First-principles data

* GaMgPr (P6̄2m, No. 189): r2SCAN quasi-static Q_LSPR (−ε1/ε2) at 633 nm 0.11, solar energy absorption of an opaque layer 41 %, T_vis of a 10 nm film 20 %, width of the photon-energy range with hyperbolic dispersion 0.00 eV, mean imaginary part of the interband dielectric function from 800 to 2500 nm 38
* RbHg2InI4 (P1): r²SCAN+rVV10 mean net atomic charge of Rb from Bader analysis 0.84 e, mean net atomic charge of Hg from Bader analysis -0.03 e, mean net atomic charge of In from Bader analysis 1.12 e, mean net atomic charge of I from Bader analysis -0.47 e
* Ba₆S₅ (C2/m, No. 12): r²SCAN+rVV10 number of electrons per f.u. not assigned to any atom 0.42
* Ca₃O₁₄Si₄Sn₂ (C2/c, No. 15): r2SCAN E_f -2.8 eV per atom